[RPBE//rev-vdW-DF2] adsorbed O atom on O-precovered Ru(10-15), precoverage 8.9 × 10¹⁴ cm⁻², in-plane cell area 1.35 nm² (remark: the same calculation in rev-vdW-DF2 missed its lab check on clean surfaces; the layer rearranges into a higher form than its reference, and a lower one may exist; the search may have missed a lower arrangement of the layer): formation energy with H2O(g) and H2(g) as reference states = 1.11 eV, change in adsorption energy relative to the clean surface (positive = weaker binding) = 1.57 eV
[DD-PBE0] interstitial fluorine in amorphous InGaZnO4, at a site where it rests at charge -1 as a fluoride ion, with F bonded to Zn at 1.98 Å, In at 2.23 Å, Zn at 2.36 Å, Zn at 2.39 Å, Fermi level at the conduction band minimum, against ½F2 (remark: a learned potential made the glass; not checked against measurements; one site in one model; includes a lasting rearrangement of the glass): ΔEf (charge -1) = -3.80 eV
[RPBE//rev-vdW-DF2] CCHCHCCHC/Rh(111) (remark: the same calculation in rev-vdW-DF2 missed its lab check): formation energy with CH4(g) and H2(g) as reference states = 8.33 eV
[RPBE//rev-vdW-DF2] MoO(OH)/Mo(111) (remark: the same calculation in rev-vdW-DF2 missed its lab check): ΔEf (vs. Mo(s), H2O(g), H2(g)) = -2.24 eV